crystal & case & method & remark & result \\
\hline
a-InZnO (In:Zn = 1:5) & H atom (neighbours Zn at 1.75 Å (which has 2 O), Zn at 1.87 Å (3 O); nearest O at 2.94 and 3.02 Å) at an O vacancy holding one H (charge 0; as H on metal; the missing O was bonded to 1 In and 3 Zn; nearest metals Zn at 1.7 Å, Zn at 2.0 Å, Zn at 2.2 Å, In at 2.7 Å and Zn at 3.2 Å) & LAK on r2SCAN geometries & not checked against measurements; a learned potential made the glass & isotropic hyperfine coupling a$_{iso}$(¹H) 118 MHz; smallest-magnitude principal value of the ¹H hyperfine tensor 115 MHz; second-strongest principal hyperfine coupling to the hydrogen-1 nucleus 116 MHz; principal value of A(¹H) with the largest magnitude 123 MHz \\
amorphous multicomponent oxide with In, Ga and Zn cations in a mole ratio of 2:1:1 & H that isn't a hydroxyl's at an O vacancy holding one H (charge 0; with one electron trapped on metals) & r2SCAN & not checked against measurements; a learned potential made the glass; such forms are almost never the stable ones; some sites may ionize in a larger cell; some sites ionize in HSE06; some sites have a separate and much higher structure than the next lower charge's & mean ¹H A$_{iso}$ over 12 sites 91 MHz; ¹H isotropic hyperfine coupling a$_{iso}$ (lowest of 12 sites) 7.0 MHz; maximum isotropic ¹H hyperfine coupling constant over 12 sites 238 MHz; spread (1 s.d.) of the isotropic hyperfine constant a$_{iso}$ of ¹H among 12 sites 80 MHz \\